Calculated properties

Crystal & Symmetry & Functional & Lowest optical phonon at the zone centre (negative if imaginary) [cm⁻¹] \\
\hline
InRh$_2$Mg & #225 & GGA-PBEsol & 166.3 \\